DFT results

PBEsol ΔSCF on r²SCAN+rVV10 geometries gives a surface O atom (bonded to 3 La, and to Hf of the adsorbate; 0.2 Å above the adsorbate-free surface's top heavy atom) beside intact adsorbed Hf(NMe2)4 on bare hexagonal La2O3(0001) surface (surface concentration Γ = 0.83 nm⁻²) (remark: its lab check passed, but had no case like this; a little less sure, as it converged slowly) a binding energy E_b of the oxygen 1s level with respect to the vacuum level of the surface without adsorbates (calibrated to one measured line) of 533.97 eV.
HSE06 gives W on Hf's site next to a vacancy of O in HfZrO4 in Pc (polar orthorhombic phase, Hf and Zr in alternate (001) planes, charge +1, spin 1/2, on the O site with 2 Hf and 2 Zr at a mean 2.19 Å, about C1 symmetry, nucleus: W with 6 O at 1.94 to 2.16 Å, part of the defect and with the most spin) (remark: transition-metal guests' couplings missed their lab check; much of the isotropic part may be the PAW potential's error; the PAW potential made test molecules' isotropic parts too large; the orbital term is left out, and may be large; the isotropic part lacks core polarization; in a test radical the isotropic part was over 25% off the all-electron value) a tungsten-183 principal hyperfine parameter of least magnitude of -119 MHz, a ¹⁸³W A-tensor principal component with the second-largest absolute value of -122 MHz and a largest-magnitude principal value of the ¹⁸³W hyperfine tensor of -217 MHz.